Computed values

Formula & Space group & Theory & Computed band gap [eV] \\
\hline
Ge3HfO8 & No. 71 & PBE0@PBE & 4.12 \\
BiAsSe4 & No. 88 & DFT (PBEsol) & 0.00 \\